DFT results

DFT-PBEsol run on Cd₂Sn₄SeTe₅ [P3m1, no. 156] finished: stiffness matrix element C33 = 65.73 GPa, stiffness matrix element C44 = 25.63 GPa, Hill-averaged Poisson ratio = 0.323, longitudinal wave speed c_L in a polycrystal = 3.402 km s⁻¹, transverse wave speed c_T in a polycrystalline solid = 1.739 km s⁻¹, θ_D from elastic constants = 189.1 K
DFT-PBEsol run on Zr-Hf-In compound Zr₂HfIn₃ [P4/mmm, no. 123] finished: stiffness matrix element C33 = 156.8 GPa, stiffness matrix element C44 = 86.62 GPa, isotropically averaged Drude plasma energy = 5.001 eV, free-carrier plasma energy in the ab plane = 5.512 eV, ħω_p,c = 3.775 eV, directionally averaged resistivity–mean free path product = 11.67 10⁻¹⁶ Ω m²
DFT-PBEsol run on BePbSb₂ (beryllium lead antimonide) [I4̄2d, no. 122] finished: stiffness matrix element C33 = 68.33 GPa, stiffness matrix element C44 = 29.96 GPa, max. Γ phonon freq. (computed cell) = 486.8 cm^-1, Hill-averaged Poisson ratio = 0.284, longitudinal wave speed c_L in a polycrystal = 3.433 km s⁻¹, transverse wave speed c_T in a polycrystalline solid = 1.884 km s⁻¹
DFT-PBEsol run on CaScSb [P4/nmm] finished: stiffness matrix element C33 = 100.7 GPa, stiffness matrix element C44 = 30.16 GPa, isotropically averaged Drude plasma energy = 2.127 eV, free-carrier plasma energy in the ab plane = 2.169 eV, ħω_p,c = 2.041 eV, directionally averaged resistivity–mean free path product = 23.62 10⁻¹⁶ Ω m²
DFT-PBEsol run on Ca-Ag compound Ca₃Ag [P6̄m2, no. 187] finished: stiffness matrix element C33 = 48.06 GPa, stiffness matrix element C44 = 12.42 GPa, isotropically averaged Drude plasma energy = 3.741 eV, free-carrier plasma energy in the ab plane = 3.379 eV, ħω_p,c = 4.377 eV, directionally averaged resistivity–mean free path product = 18.94 10⁻¹⁶ Ω m²
DFT-PBEsol run on ordered MgSe₀.₅Te₀.₅ [I4̄2d, no. 122] finished: stiffness matrix element C33 = 51.70 GPa, stiffness matrix element C44 = 19.37 GPa, Hill-averaged Poisson ratio = 0.357, longitudinal wave speed c_L in a polycrystal = 4.074 km s⁻¹, transverse wave speed c_T in a polycrystalline solid = 1.919 km s⁻¹, θ_D from elastic constants = 208.0 K
DFT-PBEsol run on CaPdRhGe₂ (calcium palladium rhodium germanide) [I4̄m2, no. 119] finished: stiffness matrix element C33 = 167.5 GPa, stiffness matrix element C44 = 50.85 GPa, isotropically averaged Drude plasma energy = 4.145 eV, free-carrier plasma energy in the ab plane = 3.957 eV, ħω_p,c = 4.498 eV, directionally averaged resistivity–mean free path product = 14.14 10⁻¹⁶ Ω m²
DFT-PBEsol run on Ga₆NP₄As [R3, no. 146] finished: stiffness matrix element C33 = 201.1 GPa, stiffness matrix element C44 = 43.71 GPa, max. Γ phonon freq. (computed cell) = 503.7 cm^-1, Hill-averaged Poisson ratio = 0.250, empirically estimated Vickers hardness = 8.196 GPa, longitudinal wave speed c_L in a polycrystal = 5.900 km s⁻¹
HISS run on RbBiIn2I6 [R3] finished: stiffness matrix element C33 = 11.81 GPa, stiffness matrix element C44 = 3.97 GPa, Hill-averaged Poisson ratio = 0.423, longitudinal wave speed c_L in a polycrystal = 1.720 km s⁻¹, transverse wave speed c_T in a polycrystalline solid = 0.628 km s⁻¹, θ_D from elastic constants = 57.90 K
DFT-PBEsol run on Ta₈SiC₃ [P3̄m1, no. 164] finished: stiffness matrix element C33 = 441.2 GPa, stiffness matrix element C44 = 99.75 GPa, max. Γ phonon freq. (computed cell) = 633.3 cm^-1, mixing energy relative to Ta₂C and Ta₂Si in the P3̄m1 structure = 159.4 meV/atom, Hill-averaged Poisson ratio = 0.308, longitudinal wave speed c_L in a polycrystal = 5.104 km s⁻¹
rVV10 run on TaBTe [R3̄m, no. 166] finished: stiffness matrix element C33 = 81.35 GPa, stiffness matrix element C44 = 26.34 GPa, Hill-averaged Poisson ratio = 0.225
vdW-DF2 run on CuSrAsF [P4/nmm, no. 129] finished: stiffness matrix element C33 = 58.49 GPa, stiffness matrix element C44 = 28.77 GPa, Hill-averaged Poisson ratio = 0.306, longitudinal wave speed c_L in a polycrystal = 4.044 km s⁻¹, transverse wave speed c_T in a polycrystalline solid = 2.136 km s⁻¹, θ_D from elastic constants = 262.1 K
DFT-PBEsol run on La₂CuNiSb₂ (lanthanum copper nickel antimonide) [P6̄m2, no. 187] finished: stiffness matrix element C33 = 102.2 GPa, stiffness matrix element C44 = 46.42 GPa, isotropically averaged Drude plasma energy = 2.431 eV, free-carrier plasma energy in the ab plane = 2.784 eV, ħω_p,c = 1.493 eV, directionally averaged resistivity–mean free path product = 19.50 10⁻¹⁶ Ω m²
DFT-PBEsol run on Y-Sc-Al compound Y₄ScAl₅ [P4/mmm, no. 123] finished: stiffness matrix element C33 = 86.29 GPa, stiffness matrix element C44 = 72.99 GPa, Hill-averaged Poisson ratio = 0.266, longitudinal wave speed c_L in a polycrystal = 5.428 km s⁻¹, transverse wave speed c_T in a polycrystalline solid = 3.065 km s⁻¹, θ_D from elastic constants = 363.1 K
DFT-PBEsol run on Mg-Au-Al compound MgAu₅Al [P4/mmm, no. 123] finished: stiffness matrix element C33 = 158.8 GPa, stiffness matrix element C44 = 54.51 GPa, Hill-averaged Poisson ratio = 0.390, longitudinal wave speed c_L in a polycrystal = 3.475 km s⁻¹, transverse wave speed c_T in a polycrystalline solid = 1.478 km s⁻¹, θ_D from elastic constants = 191.8 K
DFT (LDA) run on K2TeO4 [I-42m] finished: stiffness matrix element C33 = 18.38 GPa, stiffness matrix element C44 = 1.94 GPa, Hill-averaged Poisson ratio = 0.431, longitudinal wave speed c_L in a polycrystal = 3.061 km s⁻¹, transverse wave speed c_T in a polycrystalline solid = 1.068 km s⁻¹, θ_D from elastic constants = 124.9 K
DFT (LDA) run on Al₄NPAs₂ [P4̄2m, no. 111] finished: stiffness matrix element C33 = 144.5 GPa, stiffness matrix element C44 = 66.93 GPa, Hill-averaged Poisson ratio = 0.268, empirically estimated Vickers hardness = 7.978 GPa, longitudinal wave speed c_L in a polycrystal = 6.903 km s⁻¹, transverse wave speed c_T in a polycrystalline solid = 3.884 km s⁻¹
DFT-PBEsol run on KNaLi₂Se₂ (potassium sodium lithium selenide) [P4mm, no. 99] finished: stiffness matrix element C33 = 36.31 GPa, stiffness matrix element C44 = 12.93 GPa, median photon energy hν for optical transitions = 5.700 eV, Hill-averaged Poisson ratio = 0.270, longitudinal wave speed c_L in a polycrystal = 4.055 km s⁻¹, transverse wave speed c_T in a polycrystalline solid = 2.275 km s⁻¹
DFT-PBEsol run on CuHf₂As₃ (copper hafnium arsenide) [P4̄m2, no. 115] finished: stiffness matrix element C33 = 211.6 GPa, stiffness matrix element C44 = 33.66 GPa, Hill-averaged Poisson ratio = 0.312, longitudinal wave speed c_L in a polycrystal = 4.456 km s⁻¹, transverse wave speed c_T in a polycrystalline solid = 2.330 km s⁻¹, θ_D from elastic constants = 298.7 K
rVV10 run on ZrNbS3Te [P3m1] finished: stiffness matrix element C33 = 46.07 GPa, stiffness matrix element C44 = 6.61 GPa, Hill-averaged Poisson ratio = 0.300
hybrid DFT (HSE06) run on Ca₂IrGaN (calcium iridium gallium nitride) [P4/mmm, no. 123] finished: stiffness matrix element C33 = 405.4 GPa, stiffness matrix element C44 = 47.48 GPa, Hill-averaged Poisson ratio = 0.278, longitudinal wave speed c_L in a polycrystal = 4.843 km s⁻¹, transverse wave speed c_T in a polycrystalline solid = 2.688 km s⁻¹, θ_D from elastic constants = 333.6 K
DFT-PBEsol run on GaTi₄GeN₂ [P6̄m2, no. 187] finished: stiffness matrix element C33 = 308.1 GPa, stiffness matrix element C44 = 132.7 GPa, Hill-averaged Poisson ratio = 0.252, longitudinal wave speed c_L in a polycrystal = 7.303 km s⁻¹, transverse wave speed c_T in a polycrystalline solid = 4.207 km s⁻¹, θ_D from elastic constants = 598.3 K
rVV10 run on ordered Zr₀.₂₅Ti₀.₇₅Se₂ [R3̄m, no. 166] finished: stiffness matrix element C33 = 40.17 GPa, stiffness matrix element C44 = 2.92 GPa, Hill-averaged Poisson ratio = 0.325
DFT-PBEsol run on Ti-Ir-Al compound TiIrAl [P6̄2m, no. 189] finished: stiffness matrix element C33 = 284.2 GPa, stiffness matrix element C44 = 87.32 GPa, Hill-averaged Poisson ratio = 0.307, longitudinal wave speed c_L in a polycrystal = 5.584 km s⁻¹, transverse wave speed c_T in a polycrystalline solid = 2.948 km s⁻¹, θ_D from elastic constants = 399.0 K